DFT results

Task: estimate the PBE+D3(BJ) result for In2Sb2Se3Te3 [#8].
Answer: ρ_calc 6.398 g/cm³, mean NN distance 2.830 Å, lattice parameter a 19.00 Å, b lattice parameter 4.176 Å, c-axis length 7.199 Å and β angle of the conventional unit cell 96.71 deg

Q: What does B3LYP give for HgCd3S2Se2 [#25] (+1.5% biaxial strain in the (100) plane, other dimensions held)?
A: The calculated bandgap energy is 1.41 eV.

Q: What does LDA give for Cr2Te3 [#148] (+1.2% uniaxial strain along [0001])?
A: The lattice parameter a is 6.617 Å, the c-axis length is 17.31 Å, the ρ_calc is 7.390 g/cm³, the mean NN distance is 2.648 Å, the shortest Te–neighbor distance in the first coordination shell is 2.642 Å and the longest Te bond length in the first coordination shell is 2.667 Å.
Experimentally, unstrained Cr2Te3 (P-31c) has a density of 7 g/cm³.

Q: What does GGA-PBE give for ordered Ta0.75Nb0.25Co2 [#160] (no spin)?
A: The near-Fermi-level density of states (DOS, window half-width ≈ 0.4 eV) is 1.498 states/eV per atom and the energy difference ΔE relative to the calculation started from ferromagnetic (FM) order is 3.47 meV per Co atom.

Q: What does HSE give for GaIn3P3Sb [#6] (remark: doubtful: the step to a band edge, which was taken from another method's bands, may not hold here)?
A: The calculated bandgap energy is 0.00 eV.

Task: estimate the r2SCAN+D3(BJ) result for MnC2O6 [#14] (spins ferromagnetic).
Answer: maximum local spin moment 2.999 μB

Q: What does RPBE give for B1 BaSe (+1.2% uniaxial strain along [111])?
A: The calculated min. direct gap is 2.248 eV.
Experimentally, unstrained BaSe (NaCl type, Fm-3m) has a smallest direct gap of 3.66 eV (single crystal, 2 K, direct gap at X point).

Q: What does PBE+D3(BJ) give for Cd5LiO3F5 [#160] (remark: doubtful: it includes the strain energy of another functional's geometry)?
A: The ΔH_f is -1.73 eV per atom.